Simulation summary

- PbGePBr (Pmn21), +1% biaxial strain in the (010) plane: HSE06@PBE theoretical direct gap Eg,dir 1.432 eV
- KLiBi2O6 (R3): PBEsol density ρ 6.792 g/cc, mean nearest-neighbor separation 2.146 angstrom, lattice parameter a 5.735 angstrom, unit cell dimension c 14.42 angstrom, mean first-shell distance at the Bi site 2.121 angstrom
- Ba3ZrRuSnO9 (Amm2): TPSS (remark: doubtful: it includes the strain energy of another functional's geometry) E_f -2.49 eV atom⁻¹
- rhombohedral indium aluminum oxide InAlO₃ (#155): PBEsol cell volume per atom 10.6 Å3/atom
- monoclinic SnCdGe₂O₇ (#5), -0.8% biaxial strain in the (001) plane: r2SCAN hole eff. mass (directional harmonic avg.) 2.282 m₀, E(ε) − E(0) 1.011 meV/atom, ⟨σ∥⟩ (tension positive) -1.343 GPa
- Sr4Ni3Au6Hg13 (P-6m2): PBE net magnetization 0.00 Bohr magnetons per atom
- hexagonal hafnium chloride HfCl₃ (#193): r2SCAN+D3(BJ) lattice parameter a 6.320 angstrom, unit cell dimension c 5.910 angstrom, density ρ 4.628 g/cc, mean nearest-neighbor separation 2.510 angstrom, smallest first-neighbour distance of chlorine 2.510 angstrom, longest Cl–neighbour distance in the first coordination sphere 2.510 angstrom
- rhombohedral gallium zinc indium oxide GaZnInO₄ (#160): SevenNet-0 (machine-learned potential) cell volume per atom 12.2 Å3/atom
- cubic lanthanum cobalt hafnium oxide La₂CoHfO₆ (#225): PBE (remark: not the ground state; doubtful: the run may have ended in a false, metastable or unconverged electronic or spin state) average DOS within approximately ±0.2 eV of the Fermi level 0.548 states/eV per atom, spin polarisation of the electronic states near the Fermi level -83.13 %, largest single-site spin moment (m_max) 2.491 μ_B
- zinc-blende ZnS, +0.8% uniaxial strain along [001]: SCAN electron effective mass 0.19 m₀; vs experiment: unstrained ZnS (cubic, F-43m): electron mass 0.34 m_e
- monoclinic intermetallic CoNiAl₂ (#10), +1.5% biaxial strain in the (010) plane, other dimensions held: PBEsol theoretical E_gap 0.00 eV
- Co3GeSi2 (Cmmm), -2% biaxial strain in the (010) plane: PET-OMat-S (machine-learned potential) cell volume per atom 11.3 Å3/atom
- monoclinic intermetallic MgCd₂ (#12), +1% biaxial strain in the (001) plane: MACE-MPA-0 (machine-learned potential) cell volume per atom 22.1 Å3/atom
- monoclinic yttrium gallium aluminum nitride YGa₂AlN₄ (#6), +1.6% uniaxial strain along [100], other dimensions held: PBEsol theoretical direct gap Eg,dir 1.837 eV
- cubic intermetallic MgLu₂Al (#225): MACE-MPA-0 (machine-learned potential) cell volume per atom 23.6 Å3/atom
- orthorhombic SiSn (#44), +2.4% biaxial strain in the (001) plane, other dimensions held: MACE-MPA-0+D3(BJ) (machine-learned potential) E(ε) − E(0) 12.21 meV/atom, ⟨σ∥⟩ (tension positive) 2.820 GPa
- tetragonal thorium osmium silicide ThOs₂Si₂ (#139), +3% uniaxial strain along [001]: PBEsol lowest q = 0 optical phonon frequency ν_opt (minus sign if imaginary) 96.48 cm^-1
- GeBi₂Te₄, atomically thin sheet, +1% biaxial strain in its plane: PET-OMat-S (machine-learned potential) (remark: without LO-TO splitting) maximum zone-center phonon frequency (no LO-TO splitting) 144 cm^-1
- Ba3ZrTi2O9 (Cmm2): PBEsol cell volume per atom 13.5 Å3/atom
- rhombohedral lead aluminum zirconium oxide PbAl₂ZrO₆ (#155): LDA hole eff. mass (directional harmonic avg.) 1.218 m₀
- Rb2CuCl4 (Cmce), -1% biaxial strain in the (001) plane: PBEsol largest single-site spin moment (m_max) 0.475 μ_B, E(ε) − E(0) 0.863 meV/atom, ⟨σ∥⟩ (tension positive) -0.435 GPa
- monoclinic Li₂CO₃ (#12): PBE lattice parameter a 8.696 angstrom, b 4.894 angstrom, unit cell dimension c 5.430 angstrom, density ρ 2.168 g/cc, mean nearest-neighbor separation 1.556 angstrom, angle between the a and c axes of the conventional cell 101.6 deg; vs experiment: Li2CO3 (C2/c): density 2.11 g/cm³ (273 K)
- trigonal W₂TeO₉ (#164): HSE06@PBE theoretical direct gap Eg,dir 3.690 eV
- SnGe2Se3 (P3m1): PBE E_f -0.29 eV atom⁻¹